Within DFT (PBE), Ga₃AlP₄ (P4̄3m, no. 215) is found to have a ρ_calc of 3.584 g/cm^3, a mean nearest-neighbour (NN) spacing of 2.381 angstrom, a unit-cell parameter a of 5.505 angstrom, an Al–neighbour distance averaged over the 4 closest atoms of 2.378 angstrom and a Ga–neighbour distance averaged over the 4 closest atoms of 2.385 angstrom.
Within DFT (PBEsol), an atomically thin sheet of Si₃H (with Cl for the outermost H) is found to have an ionisation energy of 5.63 eV.
Within HSE06 hybrid DFT, GaAlSb₂ (P4̄m2, no. 115) (remark: doubtful: it includes the strain energy of another functional's geometry) is found to have an E_mix (ref. GaSb and AlSb, both F4̄3m) of 2.728 meV/atom.
Hg₃AsSe₄I (P6₃mc, no. 186) was studied in PBE+D3(BJ), where its theoretical min. direct gap equals 1.203 eV.
A sheet of PbS was studied in DFT-LDA (remark: doubtful), where its E_vac − E_CBM equals 5.09 eV.
Within DFT (PBEsol), a Zr₂Hf₃C₅(010) slab (Immm, no. 71) (9.3 Å film) is found to have a mean nearest-neighbour (NN) spacing of 2.267 angstrom, a film thickness t from the outermost nuclear positions of 6.966 angstrom and a shortest interatomic distance d_min of 2.215 angstrom.
Within r2SCAN meta-GGA, Au₂K₆Si₃Ge₅ (Pm, no. 6) is found to have a Ge–neighbour distance averaged over the 4 closest atoms of 2.584 angstrom and a Si–neighbour distance averaged over the 4 closest atoms of 2.510 angstrom.
Within r2SCAN meta-GGA, P_N (site 4 of 4) in Mo₅W₃N₈ (P6̄m2, no. 187) (4.17% P) is found to have a unit-cell parameter a of 2.865 angstrom, a lattice parameter c of 23.12 angstrom, a ⟨dNN⟩ (dopant site, 6-fold coordination) of 2.313 angstrom and a lattice volume change on a per-atom basis of 1.873 %.
Within r²SCAN+D3(BJ), Nb_Hf (next to 4 Se and 2 Te) in Hf₂TeSe₃ (P3̄m1, no. 164) (8.33% Nb) (remark: doubtful) is found to have a density of states within about 0.4 eV of the Fermi energy of 0.176 states/eV per atom.
Within r²SCAN+SOC, Ga_Si (next to 1 Mo, 5 Pt and 2 Si) in Pt₂MoSi₃ (Pmc2₁, no. 26) (1 in 12) is found to have a density of states within about 0.4 eV of the Fermi energy of 0.187 states/eV per atom.
Within PBE+D3(BJ), NbSTe (R3m) is found to have a mean atomic volume of 21.9 Å^3/atom.
Within DFT-LDA, an AlGaPSb(112̄0) slab (R3m, no. 160) (4.2 Å film) (remark: doubtful: it includes the strain energy of another functional's geometry) is found to have a surface energy of 0.61 J m-2.
WGeSi (P4/nmm, no. 129) was studied in PET-MAD-S 1.6 (machine-learned potential) (remark: without LO-TO splitting), where its top zone-centre optical mode equals 403 cm-1.
Within r²SCAN+D3(BJ)-ATM, HgCd₂Mg₂Te₂Se₃ (P1, no. 1) is found to have an enthalpy of formation of -0.80 eV atom⁻¹.
Within DFT (PBE), a L12 Pt₃Sc(111) slab (Pm3̄m, no. 221) (9.2 Å film) is found to have a surface energy of 1.77 J m-2.
Within DFT (PBEsol), AgLiH₂F₄ (P2/m, no. 10) is found to have an E_mix (ref. AgHF₂ and LiHF₂, both R3̄m) of 12.24 meV/atom.
Within r2SCAN meta-GGA, GeSn2N4 (P21/m) is found to have a shortest interatomic distance d_min of 1.830 angstrom.
Within DFT (PBE), SnSiO₄ (C222₁, no. 20) is found to have an enthalpy of formation of -2.03 eV atom⁻¹.
Ti₂SiGe (C2/m, no. 12) (under +2.4% of biaxial strain in the (001) plane (on the ordered crystal's own axes)) was studied in DFT (PBE), where its density of states within about 0.4 eV of the Fermi energy equals 0.615 states/eV per atom.
Within PET-MAD-S 1.6 (machine-learned potential), Ga₂In₄As₂PSb₃ (C2, no. 5) is found to have a K0 of 52 GPa.
Within PET-OMat-S (machine-learned potential), Pb_Na (site 2 of 3) in TaNa₂O₃ (C2/m, no. 12) (1 in 12) is found to have an energy of substitution of 4.12 eV.
The (001) surface of CrB-type BaPb (Cmcm) (14.4 Å film) was studied in DFT (PBEsol), where its mean nearest-neighbour (NN) spacing equals 3.343 angstrom, its film thickness t from the outermost nuclear positions equals 12.29 angstrom and its shortest interatomic distance d_min equals 3.011 angstrom.
Cd substituting for In in InBN2 (P-4m2) (1 in 8) was studied in PET-OMat-S (machine-learned potential), where its energy of substitution equals 0.70 eV.
Within WC, a Ruddlesden-Popper PbBa₂O₄(001) slab (I4/mmm, no. 139) (19.9 Å film) is found to have an E_vac − E_CBM of 2.69 eV.